Simulation summary

tetragonal Nb5Se4 (100)/cubic InP (110) stack by r2SCAN+rVV10 -> smallest cross-interface atomic separation 2.68 Å, interface dipole (ID) -0.660 eV
hexagonal WC (10-10)/trigonal Ge2Sb2Te5 (0001) stack, coincidence cell 2 by r2SCAN+rVV10 -> smallest cross-interface atomic separation 2.20 Å, interface dipole (ID) 0.903 eV
P4/nmm CuMnAs(001) on Pnma InSbS3(001) by r2SCAN+rVV10 -> smallest cross-interface atomic separation 2.22 Å, interface dipole (ID) -0.221 eV
P63/mmc Mg(10-11) on C2/c Y2SiO5(10-1) by r2SCAN+rVV10 -> smallest cross-interface atomic separation 2.01 Å, interface dipole (ID) 0.959 eV
tetragonal NbPd3 (112)/orthorhombic KO (111) stack by r2SCAN+rVV10 -> smallest cross-interface atomic separation 3.05 Å, interface dipole (ID) 2.88 eV
Pnma SrCO3(100) on Fd-3m Si(111) by r2SCAN+rVV10 -> smallest cross-interface atomic separation 1.79 Å
I4/mcm Ta5Si3(211) on C2/m As2Te3(001) by r2SCAN+rVV10 -> smallest cross-interface atomic separation 2.44 Å, interface dipole (ID) 0.0726 eV
Pm-3m SrTiO3(100) on Fd-3m Si(100) by r2SCAN+rVV10 -> smallest cross-interface atomic separation 1.73 Å, interface dipole (ID) -3.86 eV
tetragonal HgCdTe2 (001) [zincblende (100)]/cubic Si (111) stack, coincidence cell 3 by r2SCAN+rVV10 -> smallest cross-interface atomic separation 2.50 Å
cubic K2SnCl6 (111)/cubic Si (111) stack by r2SCAN+rVV10 -> smallest cross-interface atomic separation 2.08 Å
cubic Fe (110)/monoclinic LaTaO4 (100) stack by r2SCAN+rVV10 -> smallest cross-interface atomic separation 1.97 Å, interface dipole (ID) 2.83 eV
tetragonal ZrS (001)/monoclinic Y2MoO6 (100) stack by r2SCAN+rVV10 -> smallest cross-interface atomic separation 2.10 Å, interface dipole (ID) -0.600 eV
cubic VH2 (111)/orthorhombic antiperovskite Ba3GeO (010) stack by r2SCAN+rVV10 -> smallest cross-interface atomic separation 1.77 Å, interface dipole (ID) 2.52 eV
Fd-3m ZrMo2(110) on Pbcn MgTe2O5(001) by r2SCAN+rVV10 -> smallest cross-interface atomic separation 1.96 Å, interface dipole (ID) 0.757 eV
P63/mmc Cr2AlC(0001) on P41212 SiO2(101) by r2SCAN+rVV10 -> smallest cross-interface atomic separation 2.03 Å, interface dipole (ID) -2.02 eV
cubic YSb (100)/γ-KNO3 (11-20) stack by r2SCAN+rVV10 -> smallest cross-interface atomic separation 2.39 Å, interface dipole (ID) 1.00 eV
body-centered cubic W (110)/MoSi2-type OsAl2 (001) stack, coincidence cell 2 by r2SCAN+rVV10 -> smallest cross-interface atomic separation 2.59 Å, interface dipole (ID) 1.72 eV
trigonal Ni2In3 (01-11)/cubic Ge (100) stack by r2SCAN+rVV10 -> smallest cross-interface atomic separation 2.29 Å, interface dipole (ID) -0.232 eV
hexagonal C (0001)/cubic RbAu (110) stack by r2SCAN+rVV10 -> smallest cross-interface atomic separation 3.40 Å, interface dipole (ID) 0.576 eV
body-centered cubic Na (111)/hexagonal NiSb (0001) stack, coincidence cell 4 by r2SCAN+rVV10 -> smallest cross-interface atomic separation 3.05 Å
H-phase Ti2AlN (0001)/cubic AlAs (111)A stack by r2SCAN+rVV10 -> smallest cross-interface atomic separation 2.58 Å, interface dipole (ID) 1.10 eV
cubic ScAl3 (100)/hexagonal BeO (11-20) stack by r2SCAN+rVV10 -> smallest cross-interface atomic separation 2.20 Å, interface dipole (ID) 0.466 eV
P6/mmm YbSi2(11-21) on R-3m Ba3V2O8(01-15) by r2SCAN+rVV10 -> smallest cross-interface atomic separation 2.23 Å, interface dipole (ID) 0.0457 eV
cubic ScPt (110)/cubic CoCr2O4 (110) stack by r2SCAN+rVV10 -> smallest cross-interface atomic separation 1.89 Å, interface dipole (ID) -0.563 eV
cubic TaN (100)/hexagonal BN (0001) stack, coincidence cell 2 by r2SCAN+rVV10 -> smallest cross-interface atomic separation 3.05 Å, interface dipole (ID) 0.733 eV
Fm-3m Pt(111) on P3121 GeO2(10-10), fit 2 by r2SCAN+rVV10 -> smallest cross-interface atomic separation 1.98 Å
rutile-type IrO2 (110)/cubic Mg3NF3 (100) stack by r2SCAN+rVV10 -> smallest cross-interface atomic separation 1.98 Å, interface dipole (ID) 1.55 eV
tetragonal TaAs (001)/t-ZrO2 (001) stack by r2SCAN+rVV10 -> smallest cross-interface atomic separation 2.02 Å, interface dipole (ID) 0.529 eV
face-centered cubic Au (110)/pyrochlore Gd2Sn2O7 (110) stack by r2SCAN+rVV10 -> smallest cross-interface atomic separation 2.17 Å, interface dipole (ID) 0.435 eV
tetragonal MoB (001)/cubic InSb (100) stack, coincidence cell 2 by r2SCAN+rVV10 -> smallest cross-interface atomic separation 2.40 Å, interface dipole (ID) 0.571 eV
cubic BaSnO3 (100)/cubic MgAl2O4 (100) stack by r2SCAN+rVV10 -> smallest cross-interface atomic separation 1.93 Å
tetragonal Pt2Si (112)/cubic spinel ZnAl2S4 (110) stack by r2SCAN+rVV10 -> smallest cross-interface atomic separation 2.29 Å, interface dipole (ID) -0.0200 eV